DFT results

Q: What does DFT-PBEsol give for Mg substituting for Li in LiVPO5 (space group Pnma) (1 in 4)?
A: The total spin magnetic moment of the cell is 5.001 μ_B and the largest local spin magnetic moment μ_spin is 1.229 μ_B.

Q: What does mBEEF give for Fe substituting for W in CaWO4 (space group I41/a) (25% Fe)?
A: The total spin magnetic moment of the cell is 2 μ_B and the largest local spin magnetic moment μ_spin is 1.271 μ_B.

Task: estimate the HLE17 result for a neutral B antisite on the Se site (B_Se) (site 3 of 4) in triclinic K2B2Se7 (space group P-1) (44-atom cell).
Answer: total spin magnetic moment of the cell 1.074 μ_B and largest local spin magnetic moment μ_spin 0.435 μ_B

Task: estimate the DFT-PBEsol result for a C atom occupying a N lattice site (C_N) in trigonal PNO (space group P3_2) (11.1% C).
Answer: total spin magnetic moment of the cell 1 μ_B and largest local spin magnetic moment μ_spin 0.387 μ_B

Q: What does TM give for a Ta atom occupying a Mo lattice site (Ta_Mo) in rhombohedral K3MoO3F3 (space group R3) (25% Ta)?
A: The total spin magnetic moment of the cell is 0.999 μ_B and the largest local spin magnetic moment μ_spin is 0.287 μ_B.

Q: What does DFT-PBEsol give for a Sn atom occupying a P lattice site (Sn_P) in triclinic MgMn2P2O8F2 (space group P-1) (1 in 4)?
A: The total spin magnetic moment of the cell is 1 μ_B and the largest local spin magnetic moment μ_spin is 3.207 μ_B.

Q: What does DFT (r2SCAN) give for an Ir atom occupying a Ti lattice site (Ir_Ti) in pseudobrookite magnesium dititanate (1 in 12)?
A: The total spin magnetic moment of the cell is 1 μ_B and the largest local spin magnetic moment μ_spin is 0.524 μ_B.

Task: estimate the r2SCAN+rVV10 result for a Ni atom occupying a Pd lattice site (Ni_Pd) (site 3 of 3) in orthorhombic Pd5Au2Cu (space group Pbam) (1 in 20) (remark: doubtful).
Answer: total spin magnetic moment of the cell 1.687 μ_B